[r²SCAN+rVV10] Cs2BiSb2 in Fmmm, #69, neutral Bi-site vacancy, bismuth-rich environment: defect formation energy = 0.63 eV
[r²SCAN+U] gadolinium vanadate in I41/amd, #141, neutral O-site vacancy, oxygen-rich environment: defect formation energy = 5.62 eV